Simulation summary

a free-standing (011) film of 4 cation layers cut from monoclinic (P21/c) ZrO2, bare / HSE06 on r2SCAN+rVV10 geometries (remark: not checked against measurements; the k-mesh can miss a band edge) / bulk-referenced electron affinity (average of the two surfaces): 1.77 eV
slab model of the tetragonal HfO₂ (110) surface (P42/nmc, free-standing, 5 cation layers), indexed on a 3.6 × 3.6 × 5.2 Å cell, bare, held to its symmetry / HSE06 on r2SCAN+rVV10 geometries (remark: not checked against measurements; keeps its phase only while its symmetry is held; the k-mesh can miss a band edge) / bulk-referenced electron affinity (average of the two surfaces): 2.77 eV
free-standing Hf₀.₅Zr₀.₅O₂ slab (parent phase: polar orthorhombic Pca21, orientation: (010), cation layers: 6), polar axis c, Hf and Zr in alternate planes, at +1.5% biaxial strain, bare / one-shot HSE06 on r2SCAN+rVV10 orbitals and geometries (remark: not checked against measurements; it may have no barrier to the lower form; only metastable; the k-mesh can miss a band edge) / bulk-referenced electron affinity (average of the two surfaces): 2.84 eV